Computed values

Crystal; System; Functional; Sn-O Wiberg bond order (bond to the leaving group)
fourth transition state in the aqueous cleavage of the Sn-O bond of Sn(CH3)(OH)2-OSn(OH)2CH3 (a cluster model of a tin-oxo resist) by HF2⁻ with NH4⁺; "3 further explicit waters, etchant at 1 mol/L, its parts already together, a path on which the metal first binds the new group; at this point: Sn-O breaks"; ωB97M-V/SMD//B3LYP-D4; 0.11